Calculated properties

compound; system; theory; remark; result
non-crystalline InGaZnO4; "O atom (bonded to 2 In, 1 Ga and 1 Zn; to 2 In and 1 Zn without the defect; 3.41 Å from the defect) at interstitial H (charge +1; as a hydroxyl; nearest metals Ga at 2.3 Å, Zn at 2.6 Å, In at 2.8 Å, In at 2.9 Å and In at 3.0 Å)"; LAK on r2SCAN geometries; "such values missed their lab check; a learned potential made the glass; includes a lasting rearrangement of the glass"; quadrupole coupling C_Q of ¹⁷O 2.15 MHz
amorphous In-Ga-Zn-O (In:Ga:Zn = 1:3:6); O atom (bonded to 1 Ga and 2 Zn at 1.83 to 1.94 Å), defect-free, quenched sample 3; r2SCAN; "such values missed their lab check; a learned potential made the glass"; "quadrupole coupling C_Q of ¹⁷O 5.31 MHz; field-gradient asymmetry η 0.18"
amorphous In-Ga-Zn-O (In:Ga:Zn = 5:1:3); "O atom (bonded to 3 In; 3.50 Å from the defect) at an O vacancy (charge +2; the missing O was bonded to 4 In; nearest metals In at 2.1 Å, In at 2.4 Å, In at 2.5 Å, In at 2.6 Å and Zn at 3.7 Å)"; r2SCAN; "such values missed their lab check; a learned potential made the glass"; "quadrupole coupling C_Q of ¹⁷O 5.99 MHz; field-gradient asymmetry η 0.58"
amorphous In-Ga-Zn-O (In:Ga:Zn = 1:3:2); "O atom (bonded to 1 In and 2 Ga; 3.77 Å from the defect) at interstitial H (charge -1; as H on metal; nearest metals Ga at 1.6 Å, Zn at 1.8 Å, Ga at 3.0 Å, Ga at 3.3 Å and Zn at 3.4 Å)"; r2SCAN; "such values missed their lab check; a learned potential made the glass; usually not the lowest form at this charge"; "quadrupole coupling C_Q of ¹⁷O 5.14 MHz; field-gradient asymmetry η 0.53"
indium gallium oxide (amorphous, 1 In per 5 Ga); "O atom (bonded to 1 In and 2 Ga; 2.81 Å from the defect) at an O vacancy holding one H (charge +1; as H on metal; the missing O was bonded to 3 Ga; nearest metals Ga at 1.9 Å, Ga at 2.1 Å, Ga at 2.3 Å, In at 3.0 Å and Ga at 3.4 Å)"; LAK on r2SCAN geometries; "such values missed their lab check; a learned potential made the glass; the sign means little, as η is near 1"; quadrupole coupling C_Q of ¹⁷O -5.02 MHz
amorphous In-Ga-Zn-O (In:Ga:Zn = 2:1:1); "O atom (bonded to 3 In; 2.67 Å from the defect) at interstitial H (charge -1; as a hydroxyl; nearest metals Ga at 2.4 Å, In at 2.7 Å, In at 2.7 Å, In at 2.8 Å and In at 2.8 Å)"; r2SCAN; "such values missed their lab check; a learned potential made the glass; metals trap two of the electrons, and in HSE06 such forms are almost never as stable as charge +1"; "quadrupole coupling C_Q of ¹⁷O 4.59 MHz; field-gradient asymmetry η 0.61"
indium gallium oxide (amorphous, 2 In per 1 Ga); O atom (bonded to 1 In and 2 Ga at 1.84 to 2.23 Å), defect-free, quenched sample 2; r2SCAN; "such values missed their lab check; a learned potential made the glass"; "quadrupole coupling C_Q of ¹⁷O 6.03 MHz; field-gradient asymmetry η 0.23"
indium gallium oxide (amorphous, 1 In per 1 Ga); "O atom (bonded to 1 In and 2 Ga; 3.13 Å from the defect) at interstitial H (charge -1; as a hydroxyl; nearest metals Ga at 2.6 Å, In at 2.6 Å, In at 2.6 Å, In at 2.7 Å and In at 3.2 Å)"; HSE06 on r2SCAN geometries; "such values missed their lab check; a learned potential made the glass; it may ionize in a larger cell; metals trap two of the electrons, and in HSE06 such forms are almost never as stable as charge +1; the sign means little, as η is near 1"; quadrupole coupling C_Q of ¹⁷O 4.25 MHz
amorphous In-Ga-Zn-O (In:Ga:Zn = 10:1:1); "O atom (bonded to 3 In and 1 Zn; 3.09 Å from the defect) at interstitial H (charge -1; as a hydroxyl; nearest metals Zn at 2.5 Å, In at 2.6 Å, In at 2.7 Å, In at 3.4 Å and In at 3.6 Å)"; HSE06 on r2SCAN geometries; "such values missed their lab check; a learned potential made the glass; it may ionize in a larger cell; metals trap two of the electrons, and in HSE06 such forms are almost never as stable as charge +1; includes a lasting rearrangement of the glass"; quadrupole coupling C_Q of ¹⁷O -2.99 MHz
amorphous In-Ga-Zn-O (In:Ga:Zn = 3:1:2); "O atom (bonded to 2 In and 2 Zn; 3.76 Å from the defect) at interstitial H (charge +1; as a hydroxyl; nearest metals In at 2.6 Å, In at 2.6 Å, In at 2.7 Å, In at 3.1 Å and In at 3.3 Å)"; HSE06 on r2SCAN geometries; "such values missed their lab check; a learned potential made the glass"; quadrupole coupling C_Q of ¹⁷O -3.22 MHz
amorphous In-Ga-Zn-O (In:Ga:Zn = 3:1:1); O atom (bonded to 1 In and 2 Ga at 1.80 to 2.12 Å), defect-free, quenched sample 1; r2SCAN with semicore states; "such values missed their lab check; a learned potential made the glass"; quadrupole coupling C_Q of ¹⁷O 5.74 MHz
gallium zinc oxide (amorphous, 2 Ga per 1 Zn); "O atom (bonded to 2 Ga and 2 Zn; 3.95 Å from the defect) at interstitial H (charge -1; as a hydroxyl; nearest metals Ga at 2.4 Å, Ga at 2.4 Å, Ga at 2.5 Å, Ga at 2.5 Å and Ga at 2.6 Å)"; LAK on r2SCAN geometries; "such values missed their lab check; a learned potential made the glass; metals trap two of the electrons, and in HSE06 such forms are almost never as stable as charge +1"; quadrupole coupling C_Q of ¹⁷O 1.60 MHz
gallium zinc oxide (amorphous, 5 Ga per 1 Zn); O atom (bonded to 2 Ga and 1 Zn at 1.89 to 1.91 Å), defect-free, quenched sample 1; HSE06 on r2SCAN geometries; "such values missed their lab check; a learned potential made the glass"; quadrupole coupling C_Q of ¹⁷O 4.35 MHz
amorphous In-Zn oxide (In:Zn = 1:3); "O atom (bonded to 1 In and 3 Zn; 3.93 Å from the defect) at an O vacancy (charge +2; the missing O was bonded to 1 In and 3 Zn; nearest metals In at 2.1 Å, Zn at 2.3 Å, Zn at 2.7 Å, Zn at 3.1 Å and Zn at 3.2 Å)"; HSE06 on r2SCAN geometries; "such values missed their lab check; a learned potential made the glass"; quadrupole coupling C_Q of ¹⁷O 3.03 MHz
amorphous In-Ga-Zn-O (In:Ga:Zn = 2:3:1); O atom (bonded to 1 In and 2 Ga at 1.82 to 2.20 Å), defect-free, quenched sample 1; LAK on r2SCAN geometries; "such values missed their lab check; a learned potential made the glass"; quadrupole coupling C_Q of ¹⁷O 4.24 MHz
non-crystalline In2O3; "O atom (bonded to 4 In; to 3 In without the defect; 2.47 Å from the defect) at interstitial H (charge -1; as H on metal; nearest metals In at 1.8 Å, In at 2.0 Å, In at 2.5 Å, In at 3.3 Å and In at 3.7 Å)"; r2SCAN; "such values missed their lab check; a learned potential made the glass; usually not the lowest form at this charge"; "quadrupole coupling C_Q of ¹⁷O -1.51 MHz; field-gradient asymmetry η 0.82"
amorphous In-Ga-Zn-O (In:Ga:Zn = 2:1:2); O atom (bonded to 3 In and 1 Ga at 1.90 to 2.24 Å), defect-free, quenched sample 3; HSE06 on r2SCAN geometries; "such values missed their lab check; a learned potential made the glass"; quadrupole coupling C_Q of ¹⁷O -1.90 MHz
amorphous In-Ga-Zn-O (In:Ga:Zn = 1:1:4); "O atom (bonded to 1 Ga and 3 Zn; 3.62 Å from the defect) at interstitial H (charge -1; as a hydroxyl; nearest metals Zn at 2.5 Å, Zn at 2.5 Å, Zn at 2.5 Å, Zn at 2.6 Å and Zn at 3.1 Å)"; r2SCAN; "such values missed their lab check; a learned potential made the glass; metals trap two of the electrons, and in HSE06 such forms are almost never as stable as charge +1"; "quadrupole coupling C_Q of ¹⁷O 1.95 MHz; field-gradient asymmetry η 0.56"
gallium zinc oxide (amorphous, 1 Ga per 1 Zn); "O atom (bonded to 2 Ga and 2 Zn; 3.90 Å from the defect) at interstitial H (charge -1; as a hydroxyl; nearest metals Ga at 2.2 Å, Ga at 2.4 Å, Zn at 2.4 Å, Zn at 2.6 Å and Zn at 2.7 Å)"; LAK on r2SCAN geometries; "such values missed their lab check; a learned potential made the glass; metals trap two of the electrons, and in HSE06 such forms are almost never as stable as charge +1; includes a lasting rearrangement of the glass; the sign means little, as η is near 1"; quadrupole coupling C_Q of ¹⁷O 2.56 MHz